Computed values

Compound & Symmetry & Method & Conduction-band effective mass [m₀] \\
\hline
ordered KAuSe$_{1.75}$S$_{0.25}$ & Imm2 & GGA-PBEsol & 0.63 \\